Calculated properties

| crystal | space group | system | method | remark | result | observed |
|---|---|---|---|---|---|---|
| WZ InP | - | (10$\bar{1}$0)-oriented surface, 10.8 Å thick film | PBEsol | - | VBM depth below vacuum 5.2 eV | InP (F-43m): ionisation energy = 5.85 eV |
| ScGaAl6N8 | F-43m | - | AM05 | doubtful: it includes the strain energy of another functional's geometry | ΔE$_{mix}$ vs. P$\bar{4}$3m GaAl$_{3}$N$_{4}$ and P$\bar{4}$3m ScAl$_{3}$N$_{4}$ 4.833 meV/atom | - |
| La$_{2}$Pd$_{2}$ZnSn | Pc | neutral La antisite on the Zn site (LaZn), simulation box of 24 atoms | PBEsol | - | average outward displacement of the defect's nearest neighbors -0.073 Å; max. displacement of host atoms 0.757 Å | - |
| MgGeN2 | R3m | neutral N vacancy (next to 3 Ge and 1 Mg), 28-atom cell, from the pure elements | r2SCAN+D3(BJ) | doubtful: it includes the strain energy of another functional's geometry | ΔE$_{f}$ 3.2 eV | - |
| HfZrSnSe$_{6}$ | P3m1 | Sc substituting for Zr (ScZr), 1 of 4 replaced | LDA | doubtful | total magnetic moment per cell 0.002 μ_B; largest atomic spin magnetic moment 0.000 μ_B | - |
| Cu2O | Pn-3m | neutral F interstitial, 24-atom cell, O-rich | PBE | doubtful: it includes the strain energy of another functional's geometry | ΔE$_{f}$ -1.5 eV | - |
| FeTaO$_{4}$ | P2$_{1}$/c | neutral Ta vacancy (VTa), simulation box of 36 atoms | WC | doubtful | total magnetic moment per cell 0.333 μ_B; largest atomic spin magnetic moment 3.264 μ_B | - |
| NiCu$_{3}$ | Pmmm | (110)-oriented surface, 6.2 Å thick film | PBE | - | γ$_{surf}$ 1.4 J m-2 | - |
| HfSn$_{2}$SiO$_{8}$ | C2 | - | MACE-MPA-0 (machine-learned potential) | - | heat of formation -2.3 eV/atom | - |
| CoAgAl$_{2}$ | P4/mmm | -2.4% biaxial strain in the (001) plane, indexed on the ordered cell | PBEsol | - | cell parameter a 2.786 Å; cell length c 6.952 Å | - |
| CoNiSi | Pmn2$_{1}$ | (100)-oriented surface, 3.7 Å thick film | PBE | - | theoretical E$_{gap}$ 0.0 eV | - |
| CoCu | R-3m | - | PBEsol | - | cell parameter a 2.461 Å; cell length c 12.44 Å | - |
| LiCaHSiO$_{4}$ | P2$_{1}$ | - | MACE-MPA-0+D3(BJ) (machine-learned potential) | - | average volume per atom 11 Å³/atom | - |
| Nb$_{2}$C | Pnma | (100)-oriented surface, 16.3 Å thick film | optB88-vdW | doubtful: it includes the strain energy of another functional's geometry | γ$_{surf}$ 3.2 J m-2 | - |
| rock-salt CdO | - | (001)-oriented surface, 16.7 Å thick film | PBE | - | work function 5.0 eV | - |
| ordered Ta$_{1.5}$Nb$_{0.5}$WC$_{3}$ | P$\bar{6}$2m | - | PET-OMat-S (machine-learned potential) | - | average volume per atom 11 Å³/atom | - |
| ZrTiNbN$_{3}$ | Imm2 | (010)-oriented surface, 8.8 Å thick film | PBEsol | - | average nearest-neighbor distance 2.127 Å; distance between the top and bottom atomic planes of the slab 6.783 Å; min. internuclear distance 2.071 Å | - |
| GeSi$_{2}$C$_{2}$ | R3m | - | SevenNet-l3i5 (machine-learned potential) | - | bulk modulus 147 GPa | - |
| YIn3N4 | Pm-3m | - | PBEsol | - | density of states N(E) averaged over approximately E$_{F}$ ± 0.4 eV 0.235 states/eV per atom; highest phonon frequency at q = 0 for the cell used in the calculation 477.4 cm⁻¹; ΔE$_{mix}$ vs. Fm$\bar{3}$m YN and Fm$\bar{3}$m InN 33.12 meV/atom | - |
| MoNbS$_{2}$Se$_{2}$ | P3m1 | neutral S vacancy (VS) (next to 3 Mo), simulation box of 24 atoms | PBE+D3(BJ) | - | density of states N(E) averaged over approximately E$_{F}$ ± 0.4 eV 0.473 states/eV per atom | - |
| ordered GeS$_{0.5}$Te$_{0.25}$Se$_{0.25}$ | Cm | - | LDA | doubtful: it includes the strain energy of another functional's geometry | heat of formation -0.2 eV/atom | - |
| CrB-type CaSi | - | (100)-oriented surface, 13.5 Å thick film | PBEsol | - | γ$_{surf}$ 1.1 J m-2 | - |
| Na5AgF6 | P2/m | neutral Na vacancy (site 3 of 3), 24-atom cell | PBE | - | total magnetic moment per cell 1 μ_B; largest atomic spin magnetic moment 0.307 μ_B | - |
| HfTiN | Pmn2$_{1}$ | - | AM05 | doubtful: it includes the strain energy of another functional's geometry | heat of formation -1.5 eV/atom | - |
| MoGaAs | I4mm | (100)-oriented surface, 4.9 Å thick film | RPBE | - | density of states N(E) averaged over approximately E$_{F}$ ± 0.2 eV 0.541 states/eV per atom | - |
| ordered Cd$_{0.5}$Zn$_{0.5}$Te | P3m1 | - | PBEsol | - | cell parameter a 4.423 Å; cell length c 7.320 Å | - |
| PdNiGeSi | Pmn2$_{1}$ | (010)-oriented surface, 17.2 Å thick film | r²SCAN | - | work function 4.9 eV | - |
| L12 Ni$_{3}$Mn | - | Cu substituting for Mn (CuMn), 1 of 8 replaced | PBEsol | - | substitution energy E$_{sub}$ 0.6 eV | - |
| ZnO | R3m | - | PBEsol | - | cell parameter a 3.221 Å; cell length c 39.29 Å | - |
| B$_{4}$Sb$_{3}$P | P$\bar{4}$3m | - | PBE | doubtful: it includes the strain energy of another functional's geometry | ΔE$_{mix}$ vs. F$\bar{4}$3m BP and F$\bar{4}$3m BSb 91.41 meV/atom | - |
| ordered InSe$_{0.5}$S$_{0.5}$ | P3m1 | 2D form, 1L nanosheet | PBE+D3(BJ) | - | cleaving energy 0.3 J m-2 | - |
| rock-salt HfN | Fm-3m | (001) surface, 9.1 Å film | PBEsol | - | work function 2.0 eV | HfN (Fm-3m): work function = 3.7 eV |